Computed values

amorphous InGaZnO4 quenched at 270 K/ps, O atom (bonded to 3 In and 1 Zn; 2.63 Å from the defect) at an O vacancy holding one H (charge -1; as H on metal; the missing O was bonded to 1 In, 1 Ga and 1 Zn; nearest metals Zn at 1.6 Å, In at 2.0 Å, Ga at 2.5 Å, Zn at 3.1 Å and Zn at 3.5 Å) / LAK on r2SCAN geometries (remark: such values missed their lab check; a learned potential made the glass; it may ionize in a larger cell; metals trap two of the electrons, and in HSE06 such forms are almost never as stable as charge +1; includes a lasting rearrangement of the glass) / ¹⁷O quadrupole coupling C_Q (eQV_zz/h): 2.15 MHz
methylated amorphous SiO2 (a model of SiOCH), with 2.8 Si-CH3 and 1.4 OH per nm², carrying the product of O-H* + Ru(tmm)(CO)3 → O-Ru(CO)3(tmm·H)*, reaction Ru(CO)3(tmm·H)* + H2 → RuH(CO)3* + tmm·H2, 1.45 nm² cell, gas at 10 Pa / transition-state theory on r2SCAN+rVV10 (remark: not checked against measurements; one patch of a glass that a learned potential made; the precursor's own reaction is doubtful; the slab may have a lower form) / Arrhenius Ea of the reaction from the adsorbed state at 250 °C: 1.12 eV / log10 of the prefactor of the reaction from the adsorbed state in s⁻¹ at 250 °C: 10.4 / log10 of the first-order rate constant for reaction of the adsorbed species, in s⁻¹, at 250 °C: -0.4 / log10(k_rev/s⁻¹) at 250 °C: -3.3 / Ea,des of the gaseous product at 250 °C (Arrhenius): 1.37 eV / log10 of the product desorption prefactor in s⁻¹ (250 °C): 17.6